Computed values

With r2SCAN meta-GGA, we obtain for Dy5Ni2Sb (I4/mcm) an Im ε_inter at ħω = 3 eV of 11 and an Im ε_inter at ħω = 5 eV of 7.1.

Calculations on Y2Au3Sn (Pmm2, no. 25) with r2SCAN meta-GGA yield an Im ε_inter at ħω = 3 eV of 10 and an Im ε_inter at ħω = 5 eV of 7.2.

With r2SCAN meta-GGA, we obtain for Sc2Cu4Zn3 (C2/m, no. 12) an Im ε_inter at ħω = 0.5 eV of 85, an Im ε_inter at ħω = 0.75 eV of 53, an Im ε_inter at ħω = 1 eV of 33, an Im ε_inter at ħω = 1.25 eV of 28, an Im ε_inter at ħω = 1.5 eV of 21 and an Im ε_inter at ħω = 2 eV of 12.

With r2SCAN meta-GGA, we obtain for Sc8P3Te4S (R-3m, no. 166) an Im ε_inter at ħω = 3 eV of 7.4 and an Im ε_inter at ħω = 5 eV of 8.9.

Calculations on LaZn5Ga7 (Imm2, no. 44) with r2SCAN meta-GGA yield an Im ε_inter at ħω = 3 eV of 14 and an Im ε_inter at ħω = 5 eV of 3.7.

With r2SCAN meta-GGA, we obtain for Pd4SbTe (Cmc21, no. 36) an Im ε_inter at ħω = 0.5 eV of 75, an Im ε_inter at ħω = 0.75 eV of 58, an Im ε_inter at ħω = 1 eV of 45, an Im ε_inter at ħω = 1.25 eV of 32, an Im ε_inter at ħω = 1.5 eV of 25 and an Im ε_inter at ħω = 2 eV of 17.

Calculations on ScAlB4 (Cmmm, no. 65) with r2SCAN meta-GGA yield an Im ε_inter at ħω = 3 eV of 12 and an Im ε_inter at ħω = 5 eV of 9.5.

With r2SCAN meta-GGA, we obtain for CaMg3Zn4 (Pmma, no. 51) an Im ε_inter at ħω = 3 eV of 5.7 and an Im ε_inter at ħω = 5 eV of 3.1.

Calculations on MoIrP (Pnma, no. 62) with r2SCAN meta-GGA yield an Im ε_inter at ħω = 0.5 eV of 12, an Im ε_inter at ħω = 0.75 eV of 16, an Im ε_inter at ħω = 1 eV of 24, an Im ε_inter at ħω = 1.25 eV of 29, an Im ε_inter at ħω = 1.5 eV of 36 and an Im ε_inter at ħω = 2 eV of 29.

Calculations on SrCaGa (Pnma, no. 62) with r2SCAN meta-GGA yield an Im ε_inter at ħω = 0.5 eV of 63, an Im ε_inter at ħω = 0.75 eV of 40, an Im ε_inter at ħω = 1 eV of 28, an Im ε_inter at ħω = 1.25 eV of 18, an Im ε_inter at ħω = 1.5 eV of 14 and an Im ε_inter at ħω = 2 eV of 7.6.

With r2SCAN meta-GGA, we obtain for SrNi3Sn2 (C2/m, no. 12) an Im ε_inter at ħω = 3 eV of 7.9 and an Im ε_inter at ħω = 5 eV of 7.0.

Calculations on Sc5NiAl4 (P4/mmm, no. 123) with r2SCAN meta-GGA yield an Im ε_inter at ħω = 0.5 eV of 32, an Im ε_inter at ħω = 0.75 eV of 25, an Im ε_inter at ħω = 1 eV of 22, an Im ε_inter at ħω = 1.25 eV of 25, an Im ε_inter at ħω = 1.5 eV of 28 and an Im ε_inter at ħω = 2 eV of 24.

Calculations on CeAl4 (I4/mmm, no. 139) with r2SCAN meta-GGA yield an Im ε_inter at ħω = 3 eV of 19 and an Im ε_inter at ħω = 5 eV of 6.9.

Calculations on SrAg2GeTe4 (I222, no. 23) with r2SCAN+rVV10 yield an Im ε_inter at ħω = 0.5 eV of 2.8, an Im ε_inter at ħω = 0.75 eV of 1.4, an Im ε_inter at ħω = 1 eV of 1.3, an Im ε_inter at ħω = 1.25 eV of 1.7, an Im ε_inter at ħω = 1.5 eV of 2.2 and an Im ε_inter at ħω = 2 eV of 5.2.

With r2SCAN meta-GGA, we obtain for perovskite-type CeRh3B an Im ε_inter at ħω = 3 eV of 25 and an Im ε_inter at ħω = 5 eV of 12.

With r2SCAN meta-GGA, we obtain for ScZr2In (P4/mmm) an Im ε_inter at ħω = 3 eV of 11 and an Im ε_inter at ħω = 5 eV of 5.9.